formula & symmetry & theory & remark & mean bond length between the As site and its 4 nearest neighbours [Å] \\
\hline
Ga$_3$AlAsSb$_3$ & No. 8 & r²SCAN & - & 2.509 \\
InGaAl4P2As4 & Cm & r²SCAN & - & 2.479 \\
In$_2$Al$_3$As$_4$Sb & No. 8 & r²SCAN & - & 2.540 \\
CaSnAs$_2$O$_8$ & No. 12 & HSE06 & - & 1.684 \\
ZnAsS$_3$ & No. 12 & r2SCAN+D3(BJ) & - & 2.216 \\
scheelite-type bismuth arsenate & - & HSE06 & doubtful: two programs disagree under PBEsol & 1.696 \\
Cu$_2$SbAsS$_8$ & No. 5 & r2SCAN+D3(BJ) & - & 2.169 \\